Computed values

Q: What does r²SCAN+rVV10 give for CsAg2I3 (Pnma)?
A: The elastic modulus c44 is 9.7 GPa, the elastic modulus c55 is 7.5 GPa and the elastic modulus c66 is 7.0 GPa.

Task: estimate the r²SCAN+rVV10 result for C16H12Br2N4O (Fdd2).
Answer: effective hole mass along the crystallographic c axis 2.7 m_0, a-axis hole effective mass 12 m_0 and hole effective mass along the b axis 21 m_0

Q: What does r²SCAN+rVV10 give for ordered SnSe0.5S0.5 (R-3m)?
A: The mean atomic volume is 25.5 Å^3/atom.

Task: estimate the r²SCAN result for Mg3TiNi2 (Fd-3m).
Answer: zz component of the Mg electric-field-gradient tensor in its principal axis system 1.23 ×10²¹ V/m², η_Q(Mg) 0.84, absolute value of eQV_zz/h at the magnesium nucleus 5.91 MHz, frequency of the uppermost Mg NQR line 1.61 MHz, zz component of the Ti electric-field-gradient tensor in its principal axis system -4.59 ×10²¹ V/m² and η_Q(Ti) 0.00